When ordered CsSr0.5Ca0.5I3 (P2_1/c, no. 14) is calculated with HSE06, the theoretical VBM–CBM gap is 5.08 eV.

When Bi4Se3S3 (Pmc21) is calculated with HSE06, the theoretical VBM–CBM gap is 1.68 eV.

We ran HSE06 on YOI (P4/nmm) and found that its theoretical VBM–CBM gap is 4.45 eV.

When MnTiO4 (Cmmm) is calculated with HSE06, the theoretical VBM–CBM gap is 1.80 eV.

When Sr16W7PoO40 (P1) is calculated with r2SCANh, the theoretical VBM–CBM gap is 3.64 eV.

When AgLa4NaO8 (Pmna, no. 53) is calculated with r2SCAN, the theoretical VBM–CBM gap is 1.64 eV.

We ran HSEsol on NaGeSi12C12H9 (P1) and found that its theoretical VBM–CBM gap is 3.48 eV.

We ran GW (G0W0 from r2SCAN) on GeSi4H2I (C2/m, no. 12) (start: r²SCAN) and found that its theoretical VBM–CBM gap is 2.25 eV.

We ran r2SCAN+rVV10 on Sc5Cs2S6 (R-3m, no. 166) and found that its theoretical VBM–CBM gap is 0.00 eV.

We ran HSE06 on YDy3Se6 (R-3, no. 148) (remark: 4f levels left out) and found that its theoretical VBM–CBM gap is 3.06 eV.

We ran HSE06 on hexagonal dysprosium oxide (remark: 4f levels left out) and found that its theoretical VBM–CBM gap is 5.77 eV. Experimentally, Dy2O3 (Ia-3) has a band gap of 5.0 eV.

When CeTh7O16 (Fmmm) is calculated with DD-r2SCANH with spin-orbit coupling, the theoretical VBM–CBM gap is 4.03 eV.